SrHfPdAs2 (I-4m2) (on the lattice of SrHfNiAs2) was studied in HISS, where its calculated minimum direct band gap equals 0.537 eV.
AuCs3O (Pm-3m) was studied in TPSS (remark: doubtful: the gap is so narrow that the bands may be crossed or inverted), where its calculated minimum direct band gap equals 0.118 eV.